Relaxed structures from a DFT study of N on O's site near the interface of amorphous Al2O3 on amorphous InGaZnO4

They can include metastable forms and reference structures, such as a clean host or a free molecule. Learned potentials proposed many of the starting structures, and made any amorphous part.

A periodic cell (Al104Ga40In40NO315Zn40, charge +5), relaxed in HSE06:
540
Lattice="11 11 0 -11 11 0 0 0 25.6374" pbc="T T T"
O -3.46 9.449 0.206
O 7.622 9.424 0.243
O 0.232 9.873 0.223
O 0.289 20.9 0.248
Ga -2.7 3.708 0.31
Ga -2.67 14.723 0.258
In 2.585 3.885 0.466
Zn -4.09 11.222 0.619
Zn 7.013 11.231 0.555
Zn -7.424 11.478 0.634
In 2.609 14.833 0.554
O -5.291 7.164 0.656
O 5.688 7.174 0.698
In 3.525 7.325 0.838
Zn 3.614 11.466 0.756
In -7.419 7.438 1.034
O 1.386 7.664 1.021
In -1.644 9.04 1.011
In -0.028 17.082 1.05
In -1.549 20.017 1.035
O -2.017 5.266 1.116
In -0.085 6.122 1.082
Ga -5.267 16.29 1.062
O -2.009 16.296 1.053
Ga 5.706 16.285 1.06
O 1.393 18.659 1.084
O 5.899 14.193 1.22
O -5.11 14.26 1.198
O 3.861 5.341 1.344
O 3.855 16.321 1.319
O -1.92 2.617 1.629
Zn -0.022 2.904 1.611
O -7.637 9.771 1.573
O -7.828 13.175 1.619
O -1.926 13.649 1.588
Zn -0.026 13.828 1.588
O 0.462 0.989 1.745
O 0.384 11.918 1.721
Zn 1.343 9.518 1.816
Zn -9.5 9.556 1.796
O 3.127 13.098 1.791
O 0.922 15.409 2.12
O 0.911 4.505 2.169
N 3.196 9.968 2.156
O -5.212 11.258 2.31
O 6.15 11.277 2.283
O -2.218 10.54 2.446
O -1.348 7.525 2.515
O 3.778 8.68 2.481
Ga -5.259 13.08 2.534
O -1.347 18.478 2.533
O 8.974 10.428 2.578
Ga 5.874 13.023 2.564
O -4.605 5.509 2.86
O -4.619 16.707 2.925
Zn -2.458 16.739 2.909
Zn -2.535 5.75 2.964
O -6.699 7.639 3.041
Ga -0.666 11.274 3.053
Ga 10.506 11.259 3.104
In -6.728 9.81 3.446
O 3.179 10.711 3.361
Ga -8.136 12.974 3.39
Zn -2.07 2.785 3.524
Zn -2.236 13.83 3.462
O 0.5 20.667 3.481
O 0.374 9.736 3.551
Ga 2.91 12.742 3.606
O 1.104 6.854 3.66
O 1.11 17.693 3.654
O -3.894 12.991 3.798
Ga 1.37 15.842 3.842
Ga 1.417 5.015 3.879
O -6.403 13.701 3.901
Zn 4.972 15.596 3.891
Ga -0.213 18.928 3.919
Zn 2.903 7.444 4.023
Ga -0.311 7.995 3.974
In 7.449 10.74 3.989
O 7.262 12.956 3.951
O 4.678 13.522 3.973
Zn -5.985 15.692 3.958
In -3.666 10.823 4.051
In -4.979 7.242 4.248
O -8.039 11.344 4.165
O -1.637 15.476 4.212
Zn 2.913 18.066 4.247
O 1.75 3.077 4.314
O -1.634 4.464 4.297
O 3.26 5.407 4.418
In 6.281 7.308 4.396
O -4.985 9.299 4.405
O 6.024 9.287 4.376
O -0.914 12.454 4.445
O 1.677 13.934 4.364
O -0.794 1.374 4.54
O 3.215 16.109 4.483
O -3.075 6.841 4.965
Zn -9.331 10.118 5.011
Zn 1.597 10.18 5.03
O -7.97 8.78 5.109
In 4.438 10.352 5.195
O -2.946 17.818 5.226
Ga 6.047 13.404 5.341
O 2.953 8.761 5.408
O -2.285 10.016 5.427
O 2.883 11.803 5.428
Ga -5.205 13.34 5.431
O -4.66 15.121 5.45
O 6.283 15.188 5.448
Zn -0.083 14.057 5.534
Zn 0.064 2.994 5.56
O 0.806 15.912 5.724
O -0.33 19.143 5.713
O 0.872 4.921 5.773
O -0.386 8.08 5.784
O 8.473 10.159 5.817
O 6.021 11.697 5.91
O -4.401 11.802 5.926
In -2.697 4.976 5.975
O 5.13 6.784 6.037
In 2.749 3.901 6.089
O -5.953 6.704 6.089
In 2.605 14.874 6.143
In -2.508 15.848 6.059
In -1.429 11.611 6.372
In -2.387 8.199 6.525
In 9.87 11.496 6.63
O -6.784 13.359 6.609
Zn 0.25 6.466 6.72
O -10.097 10.698 6.703
O 0.594 10.696 6.726
Zn 0.405 17.549 6.663
O -1.683 13.794 6.755
In -2.19 19.158 6.755
In -7.034 8.248 6.894
O -1.27 2.597 7.026
Zn -5.173 16.273 6.974
O 1.51 2.518 7.09
Zn -8.268 11.88 7.059
In 3.749 7.8 7.174
Zn 2.084 11.974 7.202
O 1.2 13.69 7.218
O 4.585 9.869 7.258
O -6.824 10.354 7.274
O 4.245 14.629 7.286
Zn 5.602 16.192 7.293
O -1.626 6.27 7.373
O -1.388 17.148 7.41
O 4.065 4.533 7.639
O 1.847 18.63 7.558
O 1.6 7.592 7.71
In 6.657 10.607 7.683
In -4.614 10.771 7.663
O -3.563 4.363 7.792
O -3.983 8.751 7.752
Ga 0.677 9.218 7.838
Ga 0.907 20.236 7.854
O -3.658 15.63 7.954
O 7.202 8.586 8.052
O -2.547 11.478 8.128
O 8.532 11.403 8.314
O 3.822 5.753 8.353
Ga -6.578 13.572 8.53
In -2.961 13.62 8.518
O -0.791 19.88 8.46
O 6.113 12.704 8.62
In 8.093 13.523 8.565
In 0.261 3.016 8.729
O -0.965 9.058 8.676
O -4.895 12.866 8.68
Ga 4.46 13.457 8.662
O 3.3 11.974 8.803
Zn -2.413 5.459 9.012
O -6.779 8.288 9.01
Ga 3.969 10.068 9.028
In 0.275 14.101 9.032
O -5.312 5.97 9.136
O -7.669 12.099 9.057
Zn -2.267 16.528 9.053
O 4.182 8.187 9.229
O 1.978 9.71 9.222
Ga -7.09 10.17 9.171
O 0.034 1.026 9.301
O -9.002 9.704 9.326
O 0.06 12.095 9.517
O -1.519 3.782 9.649
In -4.736 8.013 9.576
O -1.565 14.772 9.636
Zn 2.285 18.571 9.564
Zn 1.976 7.669 9.731
O -5.27 10.343 9.743
O 5.699 10.3 9.801
In 6.338 8.131 9.901
In -1.581 10.951 9.938
O 1.61 3.931 9.988
O 1.772 14.991 10.039
Zn 1.725 11.382 10.137
Zn -9.324 11.467 10.076
O -6.676 14.534 10.148
Ga -0.938 18.958 10.068
Ga 4.149 5.374 10.177
O -2.832 7.023 10.187
Ga -1.188 7.919 10.167
O -2.578 18.042 10.243
O 4.434 14.395 10.281
O 0.249 6.876 10.42
In 9.509 11.187 10.371
O 0.518 17.923 10.373
Ga 4.687 16.255 10.468
Zn -4.769 12.117 10.569
Zn 6.18 12.055 10.597
O -2.857 12.511 10.575
O 8.015 12.645 10.624
O 3.223 17.43 10.802
O 5.519 6.38 10.855
O 2.865 6.484 10.958
Ga 2.796 3.008 11.154
O -1.313 9.403 11.312
Ga 2.843 14.037 11.264
O -1.216 20.355 11.268
In 1.063 5.302 11.629
O -8.832 12.39 11.649
O 2.17 12.395 11.658
In 1.247 16.404 11.659
In -1.831 2.95 11.761
O -7.603 9.384 11.837
In -1.828 13.821 11.836
Ga 4.24 7.56 11.883
O 3.325 9.287 11.945
O -5.534 5.906 12.038
Zn -3.486 6.323 12.042
Ga -6.764 7.545 11.998
O -5.104 8.465 11.959
O 5.911 8.565 12.102
Zn -2.855 17.384 12.078
O -5.761 12.265 12.179
O -0.024 14.698 12.223
O -0.836 0.947 12.328
O -0.009 3.585 12.334
O 5.25 12.172 12.262
Zn -6.034 10.37 12.448
O -2.849 15.58 12.398
O 2.851 4.243 12.466
O -2.821 4.608 12.468
O 2.909 15.296 12.537
Zn 4.951 10.307 12.584
O -0.872 12.102 12.814
Ga 0.893 1.233 12.959
Ga -1.241 8.977 13.118
Ga 0.945 12.307 13.062
Ga -1.123 20.063 13.11
O -2.715 7.797 13.222
Ga -8.696 9.127 13.332
Ga 2.145 9.218 13.329
O -2.622 18.884 13.267
O 0.535 8.264 13.399
O 0.561 19.303 13.432
O 3.845 6.957 13.523
Zn 4.41 15.881 13.523
O 3.274 18.373 13.517
Zn 4.154 4.967 13.628
O 0.432 5.611 13.619
Ga -5.113 13.15 13.626
O 0.525 16.663 13.624
Ga 6.016 12.978 13.702
O 7.889 13.151 13.722
O -3.247 13.255 13.718
Ga -4.33 8.474 13.779
Ga 6.708 8.459 13.854
O -9.466 10.764 13.877
O -5.166 14.978 13.879
O 1.536 10.82 13.963
O 5.939 14.782 13.988
Al 0.027 3.974 14.14
Al -3.241 4.088 14.101
O -4.78 10.226 14.051
Al 0.082 15.02 14.057
Al -3.252 15.118 14.059
O 6.274 10.219 14.168
O 1.1 13.594 14.289
O 0.722 2.33 14.39
Al 0.591 6.961 14.647
O -1.483 9.967 14.615
O 9.558 10.066 14.603
Al 0.636 18.009 14.674
In -1.716 12.108 14.809
O -1.548 14.793 14.811
O -1.605 3.766 14.916
In 9.327 12.149 14.92
O 3.076 9.123 14.97
O -3.488 16.625 15.036
O -3.533 5.617 15.056
O -7.88 9.261 15.098
O -5.246 7.654 15.242
Al 3.729 7.443 15.314
Al -7.348 7.537 15.338
O 5.79 7.612 15.3
O -5.691 12.523 15.306
O 5.382 12.481 15.405
O 4.164 16.729 15.35
O 4.17 5.66 15.601
O 2.015 6.723 15.581
O -0.805 7.251 15.647
Al -9.05 10.465 15.637
Al -4.846 10.992 15.646
O -0.795 18.288 15.639
Al 2.023 10.417 15.709
O 1.991 17.781 15.725
O 3.054 3.399 15.765
Al 6.218 10.962 15.763
O 3.116 14.435 15.833
Al -5.151 5.763 15.88
Al -5.108 16.7 15.88
O 0.672 4.256 15.992
O 0.691 15.286 16.042
Al 1.379 2.511 16.098
Al 2.452 5.045 16.118
Al -2.388 6.533 16.113
Al -1.145 8.998 16.084
Al 1.451 13.537 16.057
Al 2.469 16.068 16.094
Al -2.354 17.535 16.121
Al -1.155 20.033 16.074
O -3.202 11.366 16.189
O 7.861 11.34 16.291
O -8.751 12.017 16.308
O 2.307 12.019 16.288
O -2.799 8.305 16.375
O 8.199 8.318 16.358
O 0.509 9.653 16.364
O -0.418 12.889 16.402
Al -6.403 13.792 16.399
Al 4.631 13.794 16.43
O 0.485 20.698 16.373
O -0.482 1.891 16.585
Al -1.21 3.587 16.738
Al -1.126 14.583 16.65
O -5.158 15.066 16.745
O -5.469 9.807 16.79
O 5.534 9.761 16.833
O 5.768 15.15 16.783
Al -4.469 8.29 16.945
Al 6.54 8.244 16.967
O -2.075 5.161 17.223
O -2.845 13.802 17.239
O -2.024 16.14 17.189
O -7.032 7.69 17.289
O 3.937 7.681 17.294
O 8.072 13.824 17.3
O -4.303 6.448 17.374
O -4.255 17.403 17.372
O 2.745 10.152 17.607
Al -3.651 15.293 17.637
Al -3.717 4.341 17.66
O -8.26 10.191 17.696
Al -6.803 9.339 17.847
Al -3.078 12.158 17.771
O 2.463 5.234 17.866
Al 4.198 9.306 17.874
Al 7.91 12.173 17.851
O -6.695 12.963 17.907
O 4.326 12.963 17.939
O 2.536 16.232 17.855
O 1.568 13.592 18.041
O 1.548 2.616 18.053
Al 0.995 9.589 18.082
Al -8.358 12.077 18.145
Al 2.665 12.079 18.132
Al 1.004 20.609 18.086
Al 2.748 17.894 18.343
Al 2.743 6.883 18.358
O -0.666 3.547 18.53
O -0.796 9.11 18.543
O -0.628 14.522 18.488
Al -0.109 1.805 18.649
O 1.39 7.962 18.58
O -4.495 11.571 18.646
O 1.392 18.97 18.561
O -0.793 20.117 18.556
Al 1.144 4.317 18.701
O -4.265 8.535 18.722
O 6.74 8.491 18.743
O 6.485 11.537 18.671
O -1.633 11.812 18.72
Al -0.071 12.799 18.651
Al 1.195 15.311 18.66
O -10.117 11.232 18.832
O 0.921 11.214 18.821
O 9.331 11.835 18.815
O 0.116 5.769 18.923
O 0.166 16.755 18.926
Al -1.547 5.083 19.238
Al -3.793 6.826 19.17
Al -1.497 16.055 19.208
Al -3.756 17.779 19.162
O -2.056 6.868 19.337
Al -0.3 7.459 19.285
O -3.5 15.748 19.335
O -2.019 17.84 19.297
Al -0.275 18.455 19.273
O -3.535 4.775 19.356
Al -5.871 12.543 19.458
Al 5.126 12.523 19.49
O -6.446 9.376 19.631
O 4.557 9.356 19.641
Al -1.506 10.316 19.645
Al 9.493 10.302 19.669
Al -4.616 10.005 19.797
Al 6.388 9.977 19.812
O 3.495 6.729 19.944
O -7.638 11.923 19.872
O 3.366 11.876 19.869
O 3.482 17.744 19.945
O 1.938 15.229 20.347
O 0.472 1.939 20.445
O 1.902 4.257 20.37
O -5.038 6.416 20.375
O 5.983 6.395 20.359
O 0.492 12.918 20.446
O -5.012 13.834 20.45
O -2.994 10.199 20.497
O 8.003 10.161 20.515
O 5.995 13.818 20.471
Al -6.15 7.794 20.733
Al 4.872 7.77 20.72
Al -10.026 11.219 20.72
Al 0.998 11.206 20.726
Al -4.822 15.637 20.794
Al 6.159 15.644 20.809
O -8.921 9.789 20.852
O 2.081 9.768 20.856
Al -7.237 10.507 20.928
O -5.416 11.388 20.875
O 5.58 11.364 20.904
O -1.214 15.719 20.936
O -1.227 4.726 20.953
O 0.105 7.493 21.01
Al 3.771 10.476 20.957
O 0.11 18.504 21.005
Al 2.97 5.492 21.08
O -0.541 10.391 21.072
Al 2.974 16.486 21.07
O -0.547 21.384 21.095
Al 1.319 3.004 21.489
O -4.801 8.823 21.452
O 6.2 8.793 21.481
Al 1.341 13.999 21.479
O 4.399 4.609 21.675
O 4.391 15.583 21.684
Al 0.065 5.792 21.804
Al 1.664 8.18 21.757
Al -4.391 12.691 21.802
Al 6.613 12.68 21.824
Al 0.064 16.797 21.796
Al 1.672 19.188 21.758
O -7.386 8.241 21.998
O 3.631 8.246 21.975
Al -3.401 9.641 22.119
Al 7.603 9.624 22.145
O 1.826 17.291 22.138
O 1.83 6.303 22.153
O -2.728 13.365 22.239
O -3.805 4.855 22.32
O 8.279 13.361 22.252
O -3.8 15.869 22.312
Al -2.114 4.211 22.398
Al -2.103 15.216 22.39
O -10.001 11.498 22.535
O 2.703 13.439 22.541
O -8.294 13.468 22.52
O 0.447 3.983 22.633
O 1.015 11.462 22.557
O 0.453 14.973 22.615
O -7.122 10.947 22.741
O 3.876 10.918 22.772
Al -0.397 10.248 22.854
Al -6.84 14.375 22.916
Al 4.152 14.357 22.945
Al -0.377 21.248 22.872
O -1.945 9.078 22.97
O 9.069 9.081 22.998
O -3.982 11.129 23.003
O 7.021 11.116 23.02
O -1.202 5.931 23.093
O -5.378 13.407 23.123
O 5.614 13.373 23.149
O -1.216 16.938 23.072
O 0.748 8.858 23.25
Al 2.481 11.828 23.349
Al -8.522 11.853 23.295
O 0.786 19.877 23.268
Al -6.85 7.927 23.619
Al 4.188 7.986 23.59
Al -4.422 5.746 23.722
O -5.956 6.468 23.654
O 5.033 6.496 23.698
Al -1.735 7.459 23.723
Al -5.632 10.847 23.703
Al 5.372 10.863 23.729
Al -4.422 16.771 23.707
Al -1.722 18.459 23.743
Al -2.299 12.702 23.839
Al 8.729 12.726 23.851
O -1.661 3.536 24.223
O -3.414 7.147 24.191
O -5.64 9.145 24.232
O -1.003 11.516 24.175
O 10.018 11.537 24.202
O -1.642 14.517 24.202
O -3.411 18.157 24.212
Al 0.122 3.927 24.319
O 5.392 9.157 24.275
Al 0.158 14.866 24.305
O 2.838 8.145 24.705
O 4.075 14.432 24.725
O -6.908 14.498 24.689
O 2.844 19.05 24.762
Al 1.011 8.399 24.957
O 2.194 11.447 25.021
O -8.842 11.529 24.956
Al 5.728 13.628 25.039
Al -5.259 13.662 25.003
Al 1.063 19.39 24.982
O -4.311 4.583 25.113
O -4.298 15.61 25.093
O 1.042 5.125 25.206
O -0.759 7.646 25.202
Al -4.471 8.194 25.165
Al 6.559 8.203 25.22
O -5.785 11.823 25.205
O 5.21 11.797 25.249
O -3.49 12.967 25.161
O 7.527 12.957 25.161
O 1.057 16.059 25.202
O -0.707 18.641 25.199
O 0.643 13.51 25.324
O 0.622 2.582 25.355
Al 0.462 0.735 25.5
Al 0.459 11.692 25.491
